Computed values

We ran PET-OMat-S (machine-learned potential) on InAuSb2 (R3m, #160) and found that its average volume per atom is 32.9 Å³/atom.
We ran PBE+D3(BJ) on TaMoS4 (P-6m2) and found that its average volume per atom is 18.0 Å³/atom.